Calculated properties

When SmKTe₂ (R3̄m, rhombohedral) is calculated with r2SCAN+rVV10, the G-modulus is 20 GPa and the tensile modulus is 49 GPa.
When PtGeSe (Pca2₁, orthorhombic) is calculated with r2SCAN+rVV10, the G-modulus is 79 GPa and the tensile modulus is 200 GPa.
When SnAg₂BaS₄ (I222, orthorhombic) is calculated with DFT-r2SCAN, the G-modulus is 16 GPa and the tensile modulus is 43 GPa.
We ran DFT-r2SCAN on NiMgGe (Pnma, orthorhombic) and found that its G-modulus is 46 GPa and its tensile modulus is 120 GPa.
We ran DFT-r2SCAN on GaCsP (C2/m, monoclinic) and found that its G-modulus is 9 GPa and its tensile modulus is 23 GPa.
We ran DFT-r2SCAN on spinel Co₂CuS₄ and found that its G-modulus is 48 GPa and its tensile modulus is 127 GPa.
We ran DFT-r2SCAN on WCr (Cmmm) and found that its G-modulus is 134 GPa and its tensile modulus is 334 GPa.
When Ba3Hf2Se7 (I4/mmm) is calculated with DFT-r2SCAN, the G-modulus is 28 GPa and the tensile modulus is 73 GPa.
We ran DFT-r2SCAN on ZrSc₂ (C2/m, monoclinic) and found that its G-modulus is 42 GPa and its tensile modulus is 103 GPa.
When Sr₃B₂O₆ (C2/m, monoclinic) is calculated with DFT-r2SCAN, the G-modulus is 33 GPa and the tensile modulus is 89 GPa.
When MgY₄S₂ (Cmcm, orthorhombic) is calculated with r2SCAN+rVV10, the G-modulus is 35 GPa and the tensile modulus is 90 GPa.
We ran DFT-r2SCAN on Pd₁₅TaSe₃₂ (P1, triclinic) and found that its G-modulus is 19 GPa and its tensile modulus is 50 GPa.
We ran r2SCAN+rVV10 on BaGeTeO₆ (P6̄c2, hexagonal) and found that its G-modulus is 49 GPa and its tensile modulus is 127 GPa.
We ran r2SCAN+rVV10 on Cu4HfTe4 (R3m) and found that its G-modulus is 25 GPa and its tensile modulus is 64 GPa.
We ran r2SCAN+rVV10 on Rb₃Br₂Cl (P4/mmm, tetragonal) and found that its G-modulus is 12 GPa and its tensile modulus is 31 GPa.
When GaInZn₃O₆ (R3m, rhombohedral) is calculated with DFT-r2SCAN, the G-modulus is 54 GPa and the tensile modulus is 147 GPa.
We ran DFT-r2SCAN on BeCu₃ (P4/mmm, tetragonal) and found that its G-modulus is 62 GPa and its tensile modulus is 165 GPa.
We ran r2SCAN+rVV10 on InZnGeAs₃ (Cm, monoclinic) and found that its G-modulus is 36 GPa and its tensile modulus is 92 GPa.
When Al₄FeY (Pmma, orthorhombic) is calculated with DFT-r2SCAN, the G-modulus is 69 GPa and the tensile modulus is 165 GPa.
We ran DFT-r2SCAN on NiSn2 (Pnnm) and found that its G-modulus is 27 GPa and its tensile modulus is 72 GPa.
When La2SnS5 (Pbam) is calculated with DFT-PBEsol, the G-modulus is 40 GPa and the tensile modulus is 104 GPa.
We ran r2SCAN+D4 on TaBSe (R3̄m, rhombohedral) and found that its G-modulus is 48 GPa and its tensile modulus is 119 GPa.
When CuP2 (P21/c) is calculated with r2SCAN+rVV10, the G-modulus is 60 GPa and the tensile modulus is 151 GPa.
We ran DFT-r2SCAN on LaPd2In (P63/mmc) and found that its G-modulus is 31 GPa and its tensile modulus is 84 GPa.